Simulation summary

We ran r2SCAN+rVV10 on KPbLaSn2Te5 in R3m, rhombohedral (temperature: 300) and found that its c-axis κ_lat at 300 K from first-principles Boltzmann transport (r²SCAN) is 0.66 W/m-K. We ran r2SCAN+rVV10 on ordered Mg0.25Zn0.75Sb in Pc, monoclinic (temperature: 300) and found that its c-axis κ_lat at 300 K from first-principles Boltzmann transport (r²SCAN) is 1.72 W/m-K.